First-principles data

Compound  Space group  Method  Density ρ [g/cc]  ⟨dNN⟩ [Å]  Cell length a [Å]  c [Å]  Mean distance between the copper site and the 14 closest atoms [Å]
TaCuNiAl  P4mm  DFT (PBEsol)  10.39  2.522  2.839  6.547  2.781